First-principles data

crystal  space group  system  theory  H-Nb bond distance at the defect site [Å]
monoclinic ZrO2  P2_1/c  defect pair of a Nb substitutional on Zr and H in an interstitial position, charge 0, C1 symmetry  RPBE at r2SCAN's lattice  1.734